First-principles data

SmCuO2 (space group R-3m) by r2SCAN+U+rVV10 (remark: 4f levels left out) -> computed band gap 3.3 eV
Mg₅VO₆ (space group C2/m) by r2SCAN -> computed band gap 2.0 eV